How well do first-principles methods describe cubic perovskite CsMnF3?

### Lattice constant a
| source | value | notes |
|---|---|---|
| r2SCAN meta-GGA | 4.319 Å | calculated |
| GGA-PBEsol | 4.285 Å | calculated |
| lab | 4.328 Å | 3C perovskite, X-ray diffraction |
| lab | 4.331 Å | cubic perovskite, metastable high-pressure phase |
| lab | 4.331 Å | cubic perovskite (CsMnF3 II), high-pressure phase quenched to ambient conditions |